First-principles data

Crystal; Space group; Functional; DD-r2SCANH minimum direct gap minus fundamental gap [eV]
O9Pb3TiZr2; P3m1, #156; DD-r2SCANH with spin-orbit coupling; 0.00
Li4Cu(C6H4O3N)4(OH)·3H2O; P1, #1; DD-r2SCANH with spin-orbit coupling; 0.00
PbTiI6; P-31c; DD-r2SCANH with spin-orbit coupling; 0.00
Ag3SBr (silver sulfide bromide); Cmcm, #63; DD-r2SCANH with spin-orbit coupling; 0.01